crystal  space group  system  method  remark  result
aqueous-phase H2O2 oxidation of the Si-Si bond in SiH(OH)-Si on a silicon (100) surface modeled by an edge of a ten-atom silicon cage with H termination  -  3 further explicit waters, etchant at 1 mol/L, multistep oxidation  r2SCAN-D4/SMD//B3LYP-D4  this method missed its lab check  Gibbs free energy of the reactant complex relative to the separated reactants at 25 °C 16.9 kJ mol⁻¹; G_rel of the 1st intermediate (adduct, T = 25 °C, referenced to separated reactants) 58.7 kJ mol⁻¹; relative free energy of the second transition structure (H transfer) at 25 °C, with the sum of the isolated reactants set to zero 62.1 kJ mol⁻¹; relative free energy at 25 °C of the adduct formed as the second intermediate, with the sum of the isolated reactants set to zero 54.4 kJ mol⁻¹; Gibbs energy of the third transition state relative to the separated reactants (Si-O forms, Si-Si breaks, O-O breaks and 3 H transfers, 25 °C) 45.9 kJ/mol; ΔG of the product complex vs. separated reactants (25 °C) -478.8 kJ mol⁻¹
Si(100)-(2×1), with one OH and one H on each dimer, and every OH on the same side of the row  -  N atom (in C6H16HfN2; bonded to 2 C and Hf; one of 2 alike) of the adsorbed product of the step O-H* + O-Hf(NEtMe)3* → (O)2Hf(NEtMe)2* + HNEtMe (earlier: Hf(NEtMe)4 binds at O-H and loses NEtMe as HNEtMe), coverage 0.85 per nm²  PBEsol ΔSCF on r2SCAN+rVV10 geometries  its lab check passed, but had no case like this; the product may have lower forms  N 1s core-level binding energy (CLBE, from the surface's pre-adsorption vacuum level, aligned to one measured peak) 402.45 eV
O + Te system (two neutral atoms in free space)  -  lowest electronic state found, classical scattering by the repulsive part of the potential, by centre-of-mass energy  scalar-relativistic PBE0  not checked against measurements  diffusion cross section at 100 eV 3.14 Å²; diffusion cross section at 300 eV 1.87 Å²; diffusion cross section at 1000 eV 0.912 Å²; diffusion cross section at 3000 eV 0.416 Å²
aqueous Si-C bond breaking by two HF etchant molecules in the SiF3-CH3 cluster model of low-k carbon-doped oxide  -  3 further explicit waters, etchant at 1 mol/L, its parts already together, associative path  B3LYP-D4/C-PCM  this method missed its lab check  free energy difference at 25 °C between the two points that fix the ωB97M-V barrier (upper minus lower) 155.7 kJ mol⁻¹
Ge(100)-(2×1), with one H on each dimer atom  -  band of the rock of CH3 bonded to C (mixed with the rock of CH2 bonded to C and N; the 3rd highest in wavenumber of 4 such; one mode per cell) at the reacting site after the step Ge-H* + Hf(NEtMe)4 → Ge-Hf(NEtMe)3* + HNEtMe, 1.3 nm² cell  rev-vdW-DF2  the product may have lower forms  band position (harmonic approximation) 771 cm⁻¹
ZnInGaO4  R3m  substitutional Au impurity at the Zn site (AuZn), ordered model, charge +1, no free-carrier scattering, 1e20 defects/cm³  PBEsol (partly with r2SCAN force constants) + T-matrix and Boltzmann transport  the same calculation in r2SCAN missed its lab check on dopants that give free carriers; the defect's scattering is probably a little low; the real, disordered material conducts heat much less well  phonon thermal conductivity normal to the c-axis at 300 K 17.3 W/m-K; κ_ph(300 K) along c 14.5 W/m-K
one Ru atom on free-standing single-layer 1H-MoS2 with 2 S vacancies at nearest separation across the two faces, at +6% (tensile) biaxial strain  -  at the transition state for passing through  r2SCAN+rVV10  -  perpendicular distance from the mid-plane of the sheet 0.00 Å; net atomic charge of Ru from Bader analysis -0.38 e; site-projected moment of Ru (Hirshfeld scheme) 0.98 μ_B; total magnetic moment 0 μ_B; shortest ruthenium–molybdenum distance 2.34 Å; distortion energy of the sheet 0.55 eV
H/Si0.5Ge0.5(100)-(2×1) with two H per dimer, one on each atom  -  Si atom (in SiH2; bonded to 2 H, and to Si and Ge of the surface) of reacted SiH2 (inserted into a surface Ge-Si bond), coverage 0.82 per nm²  PBEsol ΔSCF on r2SCAN+rVV10 geometries  not checked against measurements; one random arrangement of the alloy; other products may be lower  Si 2p3/2 XPS peak shift in binding energy, referenced to Si with 2 bonded H neighbours in SiH2 vapour -3.93 eV
Mo  Im-3m  impurity-diffusion jump of one tin atom into a neighboring molybdenum vacancy, 2.73 Å jump with fractional vector 0.5, 0.5, 0.5  r2SCAN + a wind-force scattering model  this method missed its lab check; its sign is often wrong in transition metals  wind effective charge–resistivity product K for current along the hop direction (negative if the atom is pushed with the electrons) 58 μΩ-cm
the reaction CHCHCHCHCH* → CHCHCHCHC* + H* on Ru(10-11)  -  -  r2SCAN+rVV10//rev-vdW-DF2  the same calculation in rev-vdW-DF2 missed its lab check  reaction barrier measured from the adsorbed reactant 0.26 eV
the gas-phase dissociative electron attachment e⁻ + Ti(SH)2 → Ti(SH) + SH⁻  -  -  PBE0-D3(BJ)//ωB97X-D3(BJ)  not checked against measurements  thermochemical reaction threshold ΔE(0 K) 1.49 eV
(101) face of alpha-cristobalite SiO2 carrying 4.9 hydroxyls per square nanometre as single silanols  -  O atom (in C6H15HfO3; bonded to H and Hf; accepting an H bond from O) of the adsorbed product of the step O-Hf(OiPr)3* + H2O → O-Hf(OH)(OiPr)2* + iPrOH (earlier: Hf(OiPr)4 monomer binds at O-H and loses OiPr as iPrOH), coverage 0.61 per nm²  r2SCAN on r2SCAN+rVV10 geometries  the product may have lower forms  Q_Bader of O (ground state) -1.30 e; q_Bader(O) with the core hole (hole charge included) -0.84 e; change in adsorbate Bader electron population from the ground state to the core-hole state (overestimates electron transfer) 0.15
monoclinic HfO2  P2_1/c  substitutional Se impurity at the O site (SeO), on the O site with 3 Hf neighbours at a mean 2.08 Å, net spin 0 μB at charge +2 and 1 μB at charge +1  DFT (r2SCAN)  it has rearranged away from the named sites; one charge is never the lowest (negative U); such barriers missed their lab check, and real ones can be far lower  Marcus barrier for electron capture in charge state +2 0.15 eV
CHOH(ads) → CH(ads) + OH(ads) on Rh(211)  -  -  harmonic transition-state theory on optB88-vdW//rev-vdW-DF2  the same calculation in rev-vdW-DF2 missed its lab check on barriers  log10(k_f/s⁻¹) at 200 °C 2.6; log10(k_f/s⁻¹) at 300 °C 4.4; log10(k_f/s⁻¹) at 400 °C 5.6; log₁₀(k_−1/s⁻¹), reverse step, per site with θ = 1 for each reacting adsorbate, T = 300 °C -2.3
S adatom on the Se side of free-standing monolayer Janus 2H-WSSe  -  -  r2SCAN+rVV10  the same atoms are lower as another defect; not checked against measurements  E_f^0 referenced to α-sulfur 1.47 eV
gaseous CI  -  name: iodomethylidyne radical  ωB97X-D3(BJ)  -  r(C-I) 2.013 Å
amorphous oxide with a metal composition of In:Ga:Zn = 1:3:6  -  O atom (neighbours Zn at 1.88 Å (which has 3 O), Ga at 1.97 Å (4 O), Zn at 2.04 Å (4 O), Zn at 2.07 Å (4 O); 2.38 Å from the defect) at an O vacancy (charge +2; the missing O was bonded to 1 Ga and 3 Zn; nearest metals Ga at 2.1 Å, Zn at 2.4 Å, Zn at 2.4 Å, Zn at 2.6 Å and Zn at 2.9 Å), 1 eV broadening, energy scale calibrated to ZnO's measured peak  r2SCAN with half a core hole  not checked against measurements; a learned potential made the glass; includes a lasting rearrangement of the glass  O K-edge XAS peak cross-section (1st of 2 peaks) 0.98 Mb; O K-edge XAS intensity at the top of peak 2 of 2 (as a cross section) 1.30 Mb
bromellite (BeO)  -  substitutional As impurity at the O site (AsO)  hybrid DFT (HSE06)  not checked against measurements  zero-phonon line for electron capture in charge state 0 4.93 eV; relaxation energy for electron capture in charge state 0 1.17 eV; average phonon energy for electron capture in charge state 0 109 meV; S (Huang–Rhys, lower bound) for e⁻ capture at q = 0 10.7; classical electron capture barrier for charge state 0 3.01 eV; vertical emission energy for radiative electron capture by the 0 state 3.76 eV
shorted MIM capacitor with a wurtzite AlN(0001) dielectric and Mo(111) electrodes  -  8 cation planes thick, bcc Mo strained to fit the film, abrupt single-domain model  TASK on r2SCAN+rVV10 geometries  the same calculation in r2SCAN+rVV10 missed its lab check; an electrode reconstructed; includes any change in the interface's bonding  change in electron Schottky barrier height on polarization reversal (P away from minus toward the electrode) 0.01 eV
Zr3Al2  P42/mnm  r2SCAN structure  LAK + Boltzmann transport with a constant relaxation time  the same calculation in r2SCAN missed its lab check on Hall coefficients for a constant mean free path; so anisotropic that a polycrystal's value can lie far from the mean  weak-field ordinary Hall coefficient at 295 K with the magnetic field along the a axis 0.696 ×10⁻¹⁰ m³/C; ordinary Hall coefficient R_0 in the low-field limit (T = 295 K, H ∥ c, negative for electrons) 7.27 ×10⁻¹⁰ m³/C; ordinary R_H at 295 K (low-field limit, directional average, negative if electron-like) 2.89 ×10⁻¹⁰ m³/C
CH3C(O)NCH* + O* → CH3C(O)NC* + OH* on Cu(111)  -  -  harmonic transition-state theory on rev-vdW-DF2  this method missed its lab check on barriers  log10 of the forward reaction rate per site in s⁻¹ at unit coverages and 200 °C 7.4; log10 of the forward reaction rate per site in s⁻¹ at unit coverages and 300 °C 8.6; log10 of the forward reaction rate per site in s⁻¹ at unit coverages and 400 °C 9.4; log₁₀(k_−1/s⁻¹), reverse step, per site with θ = 1 for each reacting adsorbate, T = 300 °C 2.8
CsCl-type IrAl polycrystalline interconnect with a 1 nm dielectric liner  -  trench twice as deep as wide, 295 K, diffuse walls, grain length three times the conductor's width  PBEsol + spin-orbit coupling + a Boltzmann-Landauer line model  not checked against measurements; some of the line model's inputs missed their lab checks; the functionals differ widely on the bulk resistivity; the grain boundaries' resistance may not be converged  R_line per unit length at trench CD = 12 nm 2290 Ω/μm
gas-phase dissociative electron attachment e⁻ + MoCl4(OiPr) → MoCl4⁻ + OiPr  -  -  ωB97M-V//ωB97X-D3(BJ)  not checked against measurements  thermochemical reaction threshold ΔE(0 K) -0.60 eV
an O vacancy near the interface of HfO2 on Si(001)  -  2.6 Å into the amorphous HfO2 from interface 2, the lower (001) face of Si against HfO2, at a site bonded to 3 Hf  hybrid DFT (HSE06)  one site in one model; one charge is only metastable; the glass itself may hold the carrier; this method missed its lab check; includes rebonding  ε_vert(0→+1) − E_V(Si) 0.33 eV; lattice relaxation energy following the vertical 0 → +1 transition 1.25 eV; ΔQ (+1/0) 7.7 amu^½ Å